Computed values

## tetragonal LaIr₂P₂ [P4/nmm]
r²SCAN results
nearest-neighbour Ir–P distance: 2.36 Å
nearest-neighbour La–P distance: 3.14 Å